DFT results

Calculations on an O vacancy with added 2 H near the interface of amorphous HfO2 on amorphous SiO2 (1.5 Å into the amorphous SiO2 from interface 1) with r2SCAN (remark: one site in one model; the passivant doesn't stay bonded at the defect; includes a wider rearrangement of the stack; an unsure charge correction; its depth differs with its charge; not checked against measurements) yield a binding energy relative to 2 separated H interstitials 4.0 Å deep in amorphous SiO₂ (positive for binding), with the Fermi level at the a-HfO₂ VBM of 1.18 eV.